DFT results

Within r²SCAN, VW2CrB6 (Amm2) is found to have a bulk modulus of 300 GPa.

Within r²SCAN, YAu2Al2 intermetallic (C2/m) (spin-paired calculation) is found to have a calculated band gap of 0.00 eV.

B4P2O11 (Cm) was studied in r²SCAN, where its calculated band gap equals 7.37 eV.

rubidium magnesium iodide (Rb2MgI4) (I4/mmm) was studied in HSEsol, where its volume equals 42.5 Å³ per atom.

rhombohedral chromium(III) sulfide (R-3) was studied in HSE06, where its narrowing of the HSE06 gap on aligning the spins equals 0.47 eV and its HSE06 gap with parallel spins equals 0.87 eV.

Within r²SCAN, Br6 Cs1 Sb1 (C2/c) is found to have a density of 4.25 g/cm³, an energy above competing phases of -28 meV/atom and a cohesive energy of 2.34 eV/atom.

Within r2SCAN+rVV10, Cr1 F2 I2 Rb1 (P4/mmm) is found to have a net moment of 0.00 μB per atom.

lanthanum manganese gallium germanide (La2Mn2GaGe3) (I-4m2) was studied in GGA-PBE, where its largest atomic moment equals 3.05 μB, its magnetisation equals 0.00 T, its size of the spin polarisation at Fermi level equals 0.0 % and its lead of parallel spins over the best other order equals -85 meV per magnetic atom.

Within r2SCAN+rVV10, Ti2CO2 (P-3m1) is found to have a net moment of 0.00 μB per atom.

Within r2SCAN+rVV10, cobalt hydroxide fluoride (Pmn2_1) is found to have a largest atomic moment of 2.54 μB, a magnetisation of 0.00 T and a lead of parallel spins over the best other order of -39 meV per magnetic atom.

lithium magnesium hafnium oxide (Li6MgHfO6) (R3) was studied in r²SCAN, where its density equals 4.28 g/cm³, its energy above competing phases equals 53 meV/atom and its cohesive energy equals 4.99 eV/atom.

Within r2SCAN+U fit to orders, cobalt chromium fluoride (Co3Cr2F15) (C2/c) is found to have a magnon bandwidth by the fit to orders of 63 meV, a Curie-Weiss temperature by the fit to orders of -391 K, a magnon speed by the fit to orders of 13.0 km/s and a mean-field Néel temperature by the fit to orders of 447 K.